YMo6Se8 (R-3, rhombohedral) / DFT-r2SCAN / average volume per atom: 21 A^3/atom